DFT results

With MACE-MPA-0 (machine-learned potential), we obtain for TaW2 (space group Fmmm) ((001) biaxial strain, ε∥ = +2.4%, ε⊥ = 0) a strain energy per atom of 39.79 meV per atom and a mean in-plane stress σ∥ (positive = tensile) of 14.56 GPa.
Calculations on an ultrathin sheet of C (+0.5% in-plane biaxial strain) with GFN1-xTB (tight binding) yield a strain energy per atom of 1.935 meV per atom and an avg. in-plane σ2D (tension > 0) of 2.344 N/m.
Calculations on CuIn2Se3Br (space group P1) (+1% strain applied along the [100] axis) with MACE-MPA-0 (machine-learned potential) yield a strain energy per atom of 0.146 meV per atom and a tension-positive uniaxial stress of 0.164 GPa.
Calculations on beta-quartz SiO2 ((11-20) biaxial strain, ε∥ = +1.6%, ε⊥ = 0) with non-SCC DFTB (tight binding) yield a strain energy per atom of 6.956 meV per atom and a mean in-plane stress σ∥ (positive = tensile) of 5.207 GPa.
With DFT-PBEsol, we obtain for Mg3PdCu8 (space group P-4m2) ([100]–[001] shear strain: +2.25%) (remark: doubtful) a strain energy per atom of 1.288 meV per atom.
With CHGNet 0.3.0 (machine-learned potential), we obtain for NbMoO5 (space group Amm2) (-2.25% biaxial strain in the (001) plane) a strain energy per atom of 14.47 meV per atom and a mean in-plane stress σ∥ (positive = tensile) of -7.400 GPa.
With DFT (r2SCAN), we obtain for SnBi (space group I-4m2) (+3.6% (100) biaxial strain) (remark: doubtful) a strain energy per atom of 13.89 meV per atom.
Calculations on AgCu5Sn2 (space group Pm) (+0.75% uniaxial strain along [100]) with PET-OMAD-S (machine-learned potential) yield a strain energy per atom of 0.171 meV per atom and a tension-positive uniaxial stress of 0.499 GPa.
With DFT (LDA), we obtain for an ultrathin sheet of ordered MoSe0.5S1.5 (+1.6% in-plane biaxial strain) a strain energy per atom of 7.030 meV per atom and an avg. in-plane σ2D (tension > 0) of 2.590 N/m.
With SevenNet-0 (machine-learned potential), we obtain for ErNbO4 (space group I-4m2) (+3% biaxial strain in the (001) plane) a strain energy per atom of 18.55 meV per atom and a mean in-plane stress σ∥ (positive = tensile) of 6.548 GPa.
Calculations on Zr4ZnGeC2 (space group P-6m2) (-2.4% strain applied along the [11-20] axis) with SevenNet-0 (machine-learned potential) yield a strain energy per atom of 3.495 meV per atom and a tension-positive uniaxial stress of -2.680 GPa.
Calculations on CdHg2SeTe2 (space group P3m1) ([1-100]–[11-20] shear strain: +5.4%) with PET-OMAD-S+D3(BJ) (machine-learned potential) yield a strain energy per atom of 3.956 meV per atom and a σ_shear of 0.779 GPa.
With PET-MAD-S 1.6 (machine-learned potential), we obtain for ordered Cd0.5Zn0.5S (space group P3m1) (+0.75% strain applied along the [1-100] axis) a strain energy per atom of 0.195 meV per atom and a tension-positive uniaxial stress of 0.412 GPa.
Calculations on ordered Hf0.5Zr0.5Mo2N3 (space group P3m1) (+0.8% (0001) biaxial strain) with PET-OMat-S (machine-learned potential) yield a strain energy per atom of 1.759 meV per atom and a mean in-plane stress σ∥ (positive = tensile) of 3.201 GPa.
Calculations on corundum-type In2O3 (space group R-3c) ([1-100]–[0001] shear strain: +4.5%) with DFT (LDA) yield a strain energy per atom of 4.903 meV per atom and a σ_shear of 2.737 GPa.
Calculations on FeMoPBi (space group P3m1) ([0001]–[1-100] shear strain: +2.25%) with DFT (LDA) (remark: doubtful) yield a strain energy per atom of 2.445 meV per atom and a σ_shear of 2.184 GPa.